- ordered Ta0.5Nb0.5C (110) surface (space group P4/mmm), 6.7 Å slab: PBE+SOC vacuum work function 3.4 eV
- Ta (001) surface (space group Im-3m), 8.2 Å slab: rVV10 vacuum work function 4.2 eV [lab value: work function = 4.15 eV (single crystal, (001) face)]
- MoPBr (space group P63mc), sheet, 4 layers: PBE+D3(BJ) (remark: doubtful) vacuum work function 3.4 eV
- B3SbAs2 (010) surface (space group Imm2), 20.9 Å slab: DFT (PBEsol) (remark: doubtful) vacuum work function 4.8 eV
- HfTiCN (11-20) surface (space group R3m), 6.3 Å slab: DFT (r2SCAN) vacuum work function 3.3 eV
- ordered PtGe0.5Si0.5, (100) film, approximately 7 Å thick, indexed in the unit cell of the ordered structure: DFT (LDA) vacuum work function 5.1 eV
- ZrVC2 (space group R-3m), (11-20) surface, 4.7 Å film: DFT (LDA) vacuum work function 4.2 eV
- AuYGe (11-20) surface (space group P6_3mc), 9.0 Å slab: DFT (PBE) vacuum work function 3.8 eV
- MoTi, (010) film, ~12 Å thick ({110} of the parent cubic lattice), outermost Ti replaced by Al: optB88-vdW vacuum work function 4.4 eV
- PtIr3 (0001) surface (space group P6_3/mmc), 4.5 Å slab: rVV10 vacuum work function 5.6 eV
- hcp Cd (0001) surface, 10.6 Å slab: DFT (PBEsol) vacuum work function 4.0 eV [lab value: Cd (hexagonal close-packed, P63/mmc): work function = 4.07 eV (photoelectric)]
- CuTe, Se at the Te position in a sheet, site fraction 1/16: DFT (PBEsol) vacuum work function 4.5 eV
- FeB-type TiSi (space group Pnma), (100) surface, 9.7 Å film: DFT (PBE) vacuum work function 3.0 eV
- CdAg (11-20) surface (space group P-6m2), 7.5 Å slab: DFT (PBE) vacuum work function 4.1 eV
- Ru2NbTi (110) surface (space group Fm-3m), 8.7 Å slab: optB88-vdW vacuum work function 4.3 eV
- PdPtTi2Si2 (100) surface (space group Pmn2_1), 3.8 Å slab: DFT (PBE) vacuum work function 4.5 eV